Calculated properties

When a neutral Ge vacancy in PbGe (F-43m) (32-atom cell) is calculated with PBE, the mean outward NN displacement Δr around the defect is -0.428 Å and the largest displacement of a host atom is 0.428 Å.

We ran PBEsol on a neutral Na vacancy in rock-salt NaF (Fm-3m) (32-atom cell) and found that its mean outward NN displacement Δr around the defect is 0.127 Å and its largest displacement of a host atom is 0.127 Å.

We ran PBEsol on a neutral vacant oxygen site in PbMoO4 (lead molybdenum oxide) (No. 15) (24-atom cell) and found that its mean outward NN displacement Δr around the defect is 0.180 Å and its largest displacement of a host atom is 0.819 Å.

We ran r²SCAN on a neutral vacant niobium site in fluorite-type niobium dihydride (No. 225) (48-atom cell) and found that its mean outward NN displacement Δr around the defect is -0.012 Å and its largest displacement of a host atom is 0.012 Å.

We ran PBEsol on a neutral titanium antisite on the silicon site (site 1 of 4) in hafnium titanium silicide HfTiSi4 (No. 38) (30-atom cell) and found that its mean outward NN displacement Δr around the defect is 0.034 Å and its largest displacement of a host atom is 0.184 Å.

We ran PBE on a neutral vacant cadmium site in fluorite cadmium difluoride (24-atom cell) and found that its mean outward NN displacement Δr around the defect is 0.211 Å and its largest displacement of a host atom is 0.211 Å.

When a neutral vacant aluminum site (next to 2 Cu and 5 Pt) in Pt-Cu-Al compound Pt3CuAl4 (No. 146) (32-atom cell) is calculated with r²SCAN, the mean outward NN displacement Δr around the defect is -0.005 Å and the largest displacement of a host atom is 0.166 Å.

We ran r²SCAN on a neutral cadmium antisite on the zinc site in cadmium zinc telluride Cd3ZnTe4 (No. 215) (32-atom cell) and found that its mean outward NN displacement Δr around the defect is 0.156 Å and its largest displacement of a host atom is 0.156 Å.

When a neutral vacant tantalum site in tantalum tungsten telluride TaWTe4 (No. 187) (24-atom cell) is calculated with rev-vdW-DF2, the mean outward NN displacement Δr around the defect is 0.019 Å and the largest displacement of a host atom is 0.119 Å.

We ran r²SCAN on a neutral scandium antisite on the silicon site in scandium iridium silicide Sc4Ir7Si6 (No. 229) (34-atom cell) and found that its mean outward NN displacement Δr around the defect is 0.078 Å and its largest displacement of a host atom is 0.376 Å.

We ran PBE+D3(BJ) on a neutral molybdenum antisite on the tungsten site in WMoS2Se2 (No. 156) (24-atom cell) and found that its mean outward NN displacement Δr around the defect is -0.003 Å and its largest displacement of a host atom is 0.006 Å.

We ran PBEsol on a neutral C-on-W antisite (site 2 of 2) in WSiC2 (P3m1) (32-atom cell) and found that its mean outward NN displacement Δr around the defect is -0.428 Å and its largest displacement of a host atom is 0.575 Å.

When a neutral vacant nitrogen site (site 1 of 2) in Ti2HfCN2 (No. 44) (30-atom cell) is calculated with r²SCAN, the mean outward NN displacement Δr around the defect is 0.074 Å and the largest displacement of a host atom is 0.097 Å.

When a neutral Hf vacancy in HfZrTiN3 (P3m1) (24-atom cell) is calculated with PBE, the mean outward NN displacement Δr around the defect is 0.096 Å and the largest displacement of a host atom is 0.132 Å.

We ran PBEsol on a neutral vacant nitrogen site (site 1 of 8) in Sn3GeSi2N8 (No. 6) (28-atom cell) and found that its mean outward NN displacement Δr around the defect is -0.053 Å and its largest displacement of a host atom is 0.335 Å.

When a neutral nickel antisite on the magnesium site in perovskite MgCNi3 (35-atom cell) is calculated with PBE, the mean outward NN displacement Δr around the defect is -0.100 Å and the largest displacement of a host atom is 0.110 Å.